H-terminated Si(100)-(2×1), one H per dimer atom, after substituting Br for 1.7 H per nm², 1.18 nm² cell by HSE06//r2SCAN+rVV10 (remark: r2SCAN+rVV10 missed its lab check on level shifts) → highest occupied level of the slab (relative to vacuum) -5.87 eV, lowest unoccupied level of the slab (relative to vacuum) -4.02 eV